First-principles data

## zinc blende Al0.67Sc0.33N with Ca on 8.33% of the cation sites and Si on 8.33% of the cation sites, stress-free, one quasi-random Al24Sc16Si4Ca4N48 cell
r2SCAN+rVV10 results
effective coordination number of Si: 3.9
mean bond length of Si: 1.782 Å
effective coordination number of N: 3.5
mean bond length of N: 1.940 Å